Computed values

* LiPdCrO$_{4}$ (Imma, No. 74): r2SCAN+DMFT at 600 K with no U on the anions, paramagnetic, from the conductivity under 0.5 eV DMFT plasma frequency from the optical conductivity below 0.5 eV 1.75 eV
* Mg$_{7}$Ti$_{9}$N$_{16}$ (R-3m, No. 166): r2SCAN+DMFT at 600 K with no U on the anions, paramagnetic, from the conductivity under 0.5 eV DMFT plasma frequency from the optical conductivity below 0.5 eV 2.87 eV